| Compound | Symmetry | Case | Functional | Remark | Result |
|---|---|---|---|---|---|
| Na2BaSrSb2 | P-4m2 | - | PBEsol | - | formation enthalpy -0.8 eV per atom |
| sodium copper fluoride (NaCuF₂) | P6₃/mmc | - | TASK | - | strong-absorption edge at α = 10 × 10⁴ cm⁻¹ 5.721 eV; reflectance R at λ = 589 nm 5.087 %; refractive index at 589 nm 1.580; 589 nm extinction coefficient 0.049; refractive index at 193 nm 1.497; 193 nm extinction coefficient 0.163 |
| Mo2Ag2Cu | I4mm | +2.4% uniaxial strain along [001], other dimensions held | MACE-MPA-0 (machine-learned potential) | - | energy relative to the unstrained structure 4.860 meV/atom; σ_uniaxial (tensile > 0) 4.034 GPa |
| ordered Hg₀.₂₅Zn₀.₇₅S | Cm | external pressure of 1 GPa | Stillinger-Weber (force field) | - | lowest optical phonon frequency at Γ (imaginary shown as negative) 69.63 cm⁻¹ |
| MgScPt intermetallic | Cmcm | - | MACE-MPA-0 (machine-learned potential) | - | formation enthalpy -0.9 eV per atom |
| Ga₂GeTe | I4̄2d | external pressure of 4 GPa | PBEsol | - | lowest optical phonon frequency at Γ (imaginary shown as negative) 43.81 cm⁻¹ |
| lithium cadmium indium sulfide (LiCd₂InS₄) | I4̄2m | - | PBEsol | without LO-TO splitting | ω_max(Γ) 360 cm⁻¹ |
| ScNb2Si2 | P4/mbm | - | optB88-vdW | - | formation enthalpy -0.6 eV per atom |